Relaxed structures from a DFT study of OH adsorbed on Mo(321) precovered with 2.7 CH2CHCH2 per nm²

They can include metastable forms and reference structures, such as a clean host or a free molecule. Learned potentials proposed many of the starting structures, and made any amorphous part.

A slab (C9H16Mo66O), relaxed in rev-vdW-DF2 with the first 30 atoms held:
92
Lattice="9.9571 0 0 -1.9914 11.1768 0 0 0 25" pbc="T T F"
Mo 0 0 6
Mo 7.966 1.863 6
Mo 5.974 3.726 6
Mo 3.983 5.588 6
Mo 1.991 7.451 6
Mo 0 9.314 6
Mo 2.987 0.532 6.841
Mo 0.996 2.395 6.841
Mo 8.961 4.258 6.841
Mo 6.97 6.121 6.841
Mo 4.978 7.983 6.841
Mo 2.987 9.846 6.841
Mo 5.974 1.065 7.683
Mo 3.983 2.927 7.683
Mo 1.991 4.79 7.683
Mo 0 6.653 7.683
Mo 7.966 8.516 7.683
Mo 5.974 10.379 7.683
Mo 8.961 1.597 8.525
Mo 6.97 3.46 8.525
Mo 4.978 5.322 8.525
Mo 2.987 7.185 8.525
Mo 0.996 9.048 8.525
Mo -0.996 10.911 8.525
Mo 3.983 0.266 9.366
Mo 1.991 2.129 9.366
Mo 0 3.992 9.366
Mo 7.966 5.854 9.366
Mo 5.974 7.717 9.366
Mo 3.983 9.58 9.366
Mo 6.986 0.81 10.211
Mo 4.999 2.672 10.22
Mo 2.993 4.543 10.239
Mo 1.02 6.383 10.218
Mo -0.979 8.249 10.221
Mo 6.989 10.118 10.213
Mo 0.038 1.318 11.038
Mo 6.002 5.048 11.045
Mo 2.025 8.749 11.026
Mo 8.004 3.179 11.075
Mo 4.014 6.902 11.083
Mo 0.03 10.623 11.053
Mo 4.976 0.002 11.867
Mo 2.994 1.858 11.88
Mo 0.995 3.736 11.918
Mo -0.974 5.595 11.9
Mo 6.976 7.445 11.865
Mo 5.003 9.319 11.899
Mo 7.959 0.531 12.737
Mo 7.951 9.824 12.749
Mo 5.987 2.357 12.762
Mo 4.041 4.178 12.754
Mo 0.013 7.963 12.755
Mo 2.009 6.114 12.908
Mo 1.01 10.368 13.446
Mo 1.012 1.043 13.504
Mo 9.005 2.907 13.481
Mo 6.975 4.814 13.493
Mo 4.987 6.67 13.495
Mo 3.01 8.603 13.522
Mo 3.917 1.545 14.325
Mo 2.058 3.51 14.297
Mo 7.918 7.282 14.292
Mo 6.012 9.066 14.281
Mo 3.991 10.93 14.326
Mo -0.174 5.325 14.398
C 3.05 6.848 15.054
C 2.042 5.72 15.164
C 8.145 3.965 15.441
H 4.083 6.468 15.366
C 2.227 0.159 15.455
H 1.12 0.459 15.533
H 7.015 4.181 15.485
H 8.265 2.871 15.649
H 2.623 4.864 15.655
C 2.734 8.156 15.663
H 0.29 10.252 15.699
H 1.27 6.015 15.918
O 5.265 10.229 15.887
H 1.71 8.248 16.046
C 2.839 2.423 16.232
C 8.631 6.245 16.242
H 7.513 6.454 16.245
C 3.094 0.996 16.287
H 1.725 2.656 16.265
C 8.929 4.822 16.328
H 5.896 10.877 16.251
H 3.489 8.553 16.352
H 3.394 3.045 16.944
H -0.82 6.903 16.961
H 3.718 0.544 17.063
H -0.422 4.395 17.133

A slab (C9H16Mo66O), relaxed in rev-vdW-DF2 with the first 30 atoms held:
92
Lattice="9.9571 0 0 -1.9914 11.1768 0 0 0 25" pbc="T T F"
Mo 0 0 6
Mo 7.966 1.863 6
Mo 5.974 3.726 6
Mo 3.983 5.588 6
Mo 1.991 7.451 6
Mo 0 9.314 6
Mo 2.987 0.532 6.841
Mo 0.996 2.395 6.841
Mo 8.961 4.258 6.841
Mo 6.97 6.121 6.841
Mo 4.978 7.983 6.841
Mo 2.987 9.846 6.841
Mo 5.974 1.065 7.683
Mo 3.983 2.927 7.683
Mo 1.991 4.79 7.683
Mo 0 6.653 7.683
Mo 7.966 8.516 7.683
Mo 5.974 10.379 7.683
Mo 8.961 1.597 8.525
Mo 6.97 3.46 8.525
Mo 4.978 5.322 8.525
Mo 2.987 7.185 8.525
Mo 0.996 9.048 8.525
Mo -0.996 10.911 8.525
Mo 3.983 0.266 9.366
Mo 1.991 2.129 9.366
Mo 0 3.992 9.366
Mo 7.966 5.854 9.366
Mo 5.974 7.717 9.366
Mo 3.983 9.58 9.366
Mo 6.992 0.796 10.217
Mo 5.002 2.663 10.221
Mo 3.009 4.529 10.215
Mo 1.014 6.395 10.214
Mo -0.977 8.264 10.216
Mo 6.978 10.129 10.23
Mo 0.025 1.3 11.049
Mo 4.019 6.91 11.038
Mo 0.026 10.646 11.048
Mo 8.004 3.167 11.054
Mo 6.004 5.036 11.059
Mo 2.029 8.763 11.076
Mo 5.005 0.004 11.89
Mo 2.998 1.857 11.864
Mo 1.017 3.707 11.905
Mo 8.956 5.612 11.857
Mo 6.976 7.451 11.882
Mo 4.98 9.326 11.917
Mo 1.985 6.102 12.747
Mo 5.994 2.378 12.757
Mo 3.967 4.243 12.751
Mo 0.016 7.951 12.763
Mo 8.035 9.772 12.755
Mo 7.999 0.505 12.875
Mo 8.972 3.049 13.464
Mo 6.987 4.779 13.463
Mo 5.001 6.645 13.505
Mo 3.028 8.494 13.478
Mo 1.016 10.406 13.487
Mo 1.009 1.079 13.563
Mo 3.957 1.707 14.279
Mo 1.995 3.446 14.293
Mo -0.001 5.335 14.327
Mo 7.902 7.144 14.334
Mo 6.036 9.109 14.304
Mo 3.825 10.918 14.382
C 9.039 1.272 15.028
C 7.988 0.185 15.164
H 8.567 2.278 15.313
C 2.184 9.562 15.436
C 6.217 5.772 15.466
H 5.11 6.069 15.539
H 1.055 9.784 15.483
H 2.3 8.468 15.646
C 0.4 1.131 15.679
H 6.282 4.687 15.708
H 6.53 10.514 15.708
H 7.213 0.544 15.887
O 1.204 4.596 15.909
H 0.624 0.147 16.118
C 4.668 0.663 16.234
H 3.554 0.874 16.246
C 6.821 8.039 16.236
H 0.678 1.954 16.35
H 1.823 5.242 16.298
C 7.08 6.613 16.299
H 5.705 8.266 16.267
C 2.978 10.418 16.317
H 5.185 1.323 16.944
H 7.37 8.667 16.948
H 7.704 6.166 17.077
H 3.586 9.991 17.121

A slab (C9H16Mo66O), relaxed in rev-vdW-DF2 with the first 30 atoms held:
92
Lattice="9.9571 0 0 -1.9914 11.1768 0 0 0 25" pbc="T T F"
Mo 0 0 6
Mo 7.966 1.863 6
Mo 5.974 3.726 6
Mo 3.983 5.588 6
Mo 1.991 7.451 6
Mo 0 9.314 6
Mo 2.987 0.532 6.841
Mo 0.996 2.395 6.841
Mo 8.961 4.258 6.841
Mo 6.97 6.121 6.841
Mo 4.978 7.983 6.841
Mo 2.987 9.846 6.841
Mo 5.974 1.065 7.683
Mo 3.983 2.927 7.683
Mo 1.991 4.79 7.683
Mo 0 6.653 7.683
Mo 7.966 8.516 7.683
Mo 5.974 10.379 7.683
Mo 8.961 1.597 8.525
Mo 6.97 3.46 8.525
Mo 4.978 5.322 8.525
Mo 2.987 7.185 8.525
Mo 0.996 9.048 8.525
Mo -0.996 10.911 8.525
Mo 3.983 0.266 9.366
Mo 1.991 2.129 9.366
Mo 0 3.992 9.366
Mo 7.966 5.854 9.366
Mo 5.974 7.717 9.366
Mo 3.983 9.58 9.366
Mo 6.976 0.811 10.223
Mo 4.999 2.664 10.215
Mo 3.01 4.533 10.214
Mo 1.018 6.393 10.215
Mo -0.979 8.26 10.211
Mo 6.99 10.118 10.214
Mo 0.033 1.321 11.025
Mo 2.03 8.775 11.041
Mo 7.992 3.167 11.083
Mo 6.007 5.035 11.054
Mo 4.019 6.899 11.071
Mo 0.041 10.623 11.071
Mo 4.975 0.012 11.913
Mo 2.998 1.876 11.886
Mo 0.989 3.734 11.891
Mo -0.988 5.597 11.874
Mo 6.965 7.459 11.886
Mo 4.987 9.309 11.879
Mo 8.031 0.483 12.738
Mo 1.996 6.123 12.747
Mo 7.983 9.821 12.749
Mo 5.991 2.385 12.843
Mo 4.002 4.242 12.758
Mo 0.036 7.96 12.755
Mo 0.994 1.065 13.486
Mo 9.004 2.92 13.464
Mo 7.017 4.835 13.497
Mo 5.006 6.651 13.479
Mo 3.024 8.523 13.513
Mo 1.035 10.364 13.48
Mo 1.989 3.568 14.281
Mo -0.085 5.324 14.332
Mo 7.98 7.26 14.285
Mo 5.896 9.053 14.344
Mo 4.067 10.986 14.277
Mo 3.761 1.605 14.382
O 5.784 1.807 15.037
C 2.18 0.249 15.461
H 1.054 0.475 15.503
C 8.239 3.983 15.483
H 7.13 4.281 15.544
C 4.246 7.689 15.493
H 3.137 7.972 15.563
H 8.341 2.899 15.728
H 4.326 6.607 15.742
H 0.307 10.333 15.668
H 6.148 2.312 15.789
C 8.811 6.275 16.221
C 4.856 9.975 16.241
C 2.978 1.107 16.334
C 2.688 2.531 16.257
H 1.579 2.751 16.283
C 9.083 4.849 16.312
H 7.698 6.498 16.282
C 5.105 8.545 16.318
H 3.749 10.214 16.279
H 3.234 3.189 16.945
H -0.584 6.934 16.893
H 5.423 10.616 16.927
H 3.634 0.68 17.099
H -0.237 4.426 17.093
H 5.743 8.107 17.09

A slab (C9H16Mo66O), relaxed in rev-vdW-DF2 with the first 30 atoms held:
92
Lattice="9.9571 0 0 -1.9914 11.1768 0 0 0 25" pbc="T T F"
Mo 0 0 6
Mo 7.966 1.863 6
Mo 5.974 3.726 6
Mo 3.983 5.588 6
Mo 1.991 7.451 6
Mo 0 9.314 6
Mo 2.987 0.532 6.841
Mo 0.996 2.395 6.841
Mo 8.961 4.258 6.841
Mo 6.97 6.121 6.841
Mo 4.978 7.983 6.841
Mo 2.987 9.846 6.841
Mo 5.974 1.065 7.683
Mo 3.983 2.927 7.683
Mo 1.991 4.79 7.683
Mo 0 6.653 7.683
Mo 7.966 8.516 7.683
Mo 5.974 10.379 7.683
Mo 8.961 1.597 8.525
Mo 6.97 3.46 8.525
Mo 4.978 5.322 8.525
Mo 2.987 7.185 8.525
Mo 0.996 9.048 8.525
Mo -0.996 10.911 8.525
Mo 3.983 0.266 9.366
Mo 1.991 2.129 9.366
Mo 0 3.992 9.366
Mo 7.966 5.854 9.366
Mo 5.974 7.717 9.366
Mo 3.983 9.58 9.366
Mo 6.987 0.8 10.209
Mo 4.997 2.665 10.214
Mo 2.996 4.547 10.232
Mo 1.021 6.386 10.222
Mo -0.978 8.249 10.222
Mo 6.988 10.114 10.213
Mo 0.033 1.305 11.029
Mo 5.999 5.051 11.04
Mo 2.023 8.755 11.041
Mo 8.002 3.181 11.069
Mo 4.013 6.906 11.084
Mo 0.03 10.613 11.054
Mo 2.989 1.859 11.844
Mo 4.983 0.001 11.891
Mo 1.013 3.737 11.922
Mo -0.973 5.599 11.896
Mo 6.984 7.447 11.861
Mo 5.009 9.315 11.913
Mo 7.967 0.525 12.734
Mo 6.004 2.356 12.737
Mo 4.029 4.161 12.75
Mo 0.019 7.957 12.768
Mo 7.971 9.829 12.771
Mo 2.016 6.108 12.909
Mo 0.998 1.09 13.472
Mo 8.983 2.912 13.468
Mo 6.967 4.807 13.483
Mo 4.99 6.665 13.494
Mo 1.02 10.367 13.479
Mo 2.998 8.592 13.558
Mo 3.951 1.536 14.325
Mo 2.047 3.423 14.264
Mo 7.921 7.272 14.29
Mo 6.02 9.059 14.284
Mo -0.175 5.308 14.387
Mo 3.961 10.97 14.352
C 3.055 6.756 15.039
C 2.062 5.614 15.146
H 4.095 6.37 15.333
C 8.131 3.945 15.438
H 7.005 4.173 15.484
H 0.949 0.916 15.615
H 8.242 2.852 15.644
H 2.63 4.745 15.664
C 2.753 8.054 15.68
H 0.587 10.379 15.736
C 2.974 0.248 15.792
C 1.983 1.354 15.755
H 1.275 5.918 15.886
O 5.32 10.208 15.877
H 1.734 8.147 16.076
C 8.638 6.223 16.237
H 5.964 10.857 16.218
C 4.34 0.465 16.264
C 8.928 4.798 16.317
H 7.522 6.439 16.251
H 3.523 8.415 16.372
H 2.899 10.722 16.518
H 1.916 1.991 16.654
H -0.8 6.877 16.95
H 4.514 1.257 17.006
H -0.419 4.365 17.116
